Calculated properties

Task: estimate the SOGGA result for Zr5InPb3 in P6_3/mcm.
Answer: electronic density of states near the Fermi level (within about 0.4 eV) 0.674 states/eV per atom

Task: estimate the r2SCAN result for a neutral In vacancy (site 3 of 6) in In6Ga2N5As3 in P3m1 (48-atom cell).
Answer: electronic density of states near the Fermi level (within about 0.4 eV) 0.225 states/eV per atom

Task: estimate the HSE06 result for Cl substituting for P in FeCoPd2P2 in P-4m2 (1 out of 8).
Answer: electronic density of states near the Fermi level (within about 0.4 eV) 0.271 states/eV per atom

Task: estimate the HSEsol result for NbRh in Pmma.
Answer: electronic density of states near the Fermi level (within about 0.4 eV) 0.729 states/eV per atom

Q: What does PBEsol give for Be substituting for Sn in Au5Sn in R32 (1 in 4)?
A: The electronic density of states near the Fermi level (within about 0.4 eV) is 0.284 states/eV per atom.

Q: What does rVV10 give for P substituting for S (site 1 of 7) in Mo2V2S7Se in P1 (1 out of 14)?
A: The electronic density of states near the Fermi level (within about 0.4 eV) is 0.499 states/eV per atom.

Task: estimate the SG4 result for a neutral interstitial F atom in In5AlN3P3 in P3m1 (36-atom simulation cell).
Answer: electronic density of states near the Fermi level (within about 0.4 eV) 0.131 states/eV per atom

Task: estimate the HSE06 result for a neutral Ti antisite on the Pd site in Ti2Pt3Pd3 in P6_3/mmc (48-atom simulation cell).
Answer: electronic density of states near the Fermi level (within about 0.4 eV) 0.259 states/eV per atom

Q: What does v2-sregTM give for Pt5GaAs in P4/mmm?
A: The electronic density of states near the Fermi level (within about 0.4 eV) is 0.226 states/eV per atom.

Task: estimate the r2SCAN+rVV10 result for Te substituting for S (next to 1 Ag, 2 In and 1 Sn) in AgIn3Sn2S8 in R3m (1 out of 16).
Answer: electronic density of states near the Fermi level (within about 0.4 eV) 0.089 states/eV per atom

Q: What does HSE06 give for Y substituting for Sc (10-fold site) in Sc2PdZn5 in P2_1/m (1 out of 8)?
A: The electronic density of states near the Fermi level (within about 0.4 eV) is 0.363 states/eV per atom.

Q: What does LDA give for Pt substituting for Au in YAuAl in Pnma (1 in 8)?
A: The electronic density of states near the Fermi level (within about 0.4 eV) is 0.571 states/eV per atom.